Simulation summary

1. LiNiFeF6 [P42nm]: r2SCAN+U energy above hull 0.0 meV/atom, density 4.00 g/cm³